[MACE-MPA-0 (machine-learned potential)] TaNbRu2Ir4 (Pmm2): E_f = -0.51 eV per atom
[mBEEF] rhombohedral Pb7S6Se (#148) (remark: doubtful: it includes the strain energy of another functional's geometry): E_f = -0.55 eV per atom
[MACE-MPA-0 (machine-learned potential)] monoclinic Cu2HfSSe2 (#12): E_f = -0.79 eV per atom
[r²SCAN] tetragonal BaLaN (#129): E_f = -0.91 eV per atom
[GGA-PBEsol] cubic Ba2OsCoO6 (#225) (remark: not the ground state): E_f = -1.90 eV per atom
[GGA-PBEsol] orthorhombic RuCo4Si5 (#65): E_f = -0.54 eV per atom
[LAK] monoclinic RbKLiP (#11) (remark: doubtful: it includes the strain energy of another functional's geometry): E_f = -0.49 eV per atom
[HSE] orthorhombic Sc2PbSb (#63): E_f = -0.80 eV per atom